Computed values

gaseous WO2(OtBu)2, name: bis(tert-butoxo)dioxotungsten by ωB97M-V//ωB97X-D3(BJ) => change in the cation's energy on relaxing from the neutral's geometry -0.69 eV
gaseous SbCl2(OSiMe3), name: dichloro(trimethylsiloxo)antimony by ωB97M-V//ωB97X-D3(BJ) => change in the cation's energy on relaxing from the neutral's geometry -0.93 eV